DFT results

r2SCAN on HSE06 geometries predicts that germanium replacing hafnium ($\mathrm{Ge_{Hf}}$) in ordered Hf$_{0.5}$Zr$_{0.5}$O$_{2}$ in Pc, No. 7 (polar orthorhombic phase, Hf and Zr in alternate (001) planes, charge -1, spin 1/2, about C1 symmetry, nucleus: Ge with 3 O at 1.85 to 1.93 Å, part of the defect and with the most spin) (remark: this charge is never the stable one) has a Voronoi spin population of the atom of 0.461 electrons.
DD-PBE0 + transition-state theory with r2SCAN prefactors predicts that vacant O site in amorphous In–Ga–Zn oxide (In:Ga:Zn = 1:3:6) (remark: a learned potential made the glass; not checked against measurements) has a σ(E$_{a}$) of the defect diffusivity across samples, q = +2, T = 100–400 °C of 0.31 eV.
HSE06 on r2SCAN+rVV10 geometries gives the α-PbO$_{2}$ form of TiO$_{2}$ co-doped on the Ti sublattice with 1 Ba and 2 Ta per 16 formula units (lowest arrangement found, stress-free, space group C2) (remark: not checked against measurements; the α-PbO2-type cell is partly reconstructed; the α-PbO2-type cell's phonons weren't tested) a calculated energy band gap of 4.0 eV.
harmonic transition-state theory on rev-vdW-DF2 gives the decomposition of surface-bound CH$_{2}$C(O)CHC(CH)O to surface-bound CH$_{2}$C(O)CHC(C)O and hydrogen adatom on Mo(321) (remark: this method missed its lab check on barriers) a lg(k$_{fwd}$/s⁻¹) at 200 °C of 10.9, a lg(k$_{fwd}$/s⁻¹) at 300 °C of 11.3, a lg(k$_{fwd}$/s⁻¹) at 400 °C of 11.6 and a log₁₀(k_−1/s⁻¹), reverse step, per site with θ = 1 for each reacting adsorbate, T = 300 °C of 5.2.